Calculated properties

C on O's site near the interface of amorphous HfO2 on amorphous InGa3Zn2O8, 0.1 Å into the amorphous HfO2 from interface 1 | DFT-r2SCAN (remark: one site in one model; shallow levels aren't counted; includes a wider rearrangement of the stack) | thermodynamically stable charge state for all Fermi levels in the gap of amorphous InGa3Zn2O8: 6 e